Computed values

Calculations on the recoil ejection of Br from the surface of pristine Ge(100) in the p(2×2) buckled-dimer reconstruction after an uptake of 1.6 HBr nm⁻² (outward normal impulse on an outermost bromine atom bound to 1 surface germanium atom, recoil energy 3.871 eV, one trajectory in a 1.28 nm² simulation cell at 0 K) with r²SCAN molecular dynamics yield a greatest force pulling the Br back of 1.96 eV/Å, a rise of the Br at the greatest force of 0.72 Å, an angle of its flight from the normal (as the Br comes clear) of 18 degrees, a kinetic energy of its lateral motion (as the Br comes clear) of 0.05 eV, a kinetic energy of the slab (as the Br comes clear) of 0.16 eV and a largest displacement in the slab (as the Br comes clear) of 0.61 Å.